Computed values

vacuum-separated Hf0.5Zr0.5O2 (111) slab containing 5 cation planes and constructed from the non-centrosymmetric orthorhombic structure (space group Pca2_1), polar axis c, Hf and Zr in alternate planes, with 4 × (O replaced by NH) on each face per 45 Å² cell by r2SCAN+rVV10 (remark: the same calculation in HSE06 missed its lab check; sensitive to the arrangement of H; the k-mesh can miss a band edge) => bulk-based ionization potential (IP) of the positive polar face 4.77 eV, ionization energy from the bulk VBM at the negative polar surface 6.49 eV
a free-standing (111) film of 5 cation layers cut from polar orthorhombic (Pca21) HfO2, polar axis c, with 3 H2O taken up on each face per 45 Å² cell by one-shot HSE06 on r2SCAN+rVV10 orbitals and geometries (remark: this method missed its lab check; sensitive to the arrangement of H; the k-mesh can miss a band edge) => bulk-based ionization potential (IP) of the positive polar face 6.27 eV, ionization energy from the bulk VBM at the negative polar surface 8.37 eV